At the transition-state theory on rev-vdW-DF2//r2SCAN+rVV10 level, the reaction O-[C3H9Si]* + HfCp(OMe)3 → O-Hf(C5H5)(OMe)2* + [C3H9Si]OMe (HfCp(OMe)3 = (cyclopentadienyl)trimethoxohafnium) at a full inhibitor layer of (dimethylamino)trimethylsilane (bound by SiMe3(NMe2) + H* → SiC3H9* + C2H7N; 2.8 per nm²), less one molecule per cell, on amorphous SiO₂ film surface with an areal OH density of 4.1/nm² (1.45 nm² cell, gas at 10 Pa) (remark: not checked against measurements; an unconfirmed saddle; one patch of a glass that a learned potential made; the slab has a lower form; with estimated vibrations) shows a base-10 logarithm of the unimolecular rate constant from the adsorbed state in s⁻¹ at 250 °C of -8.6.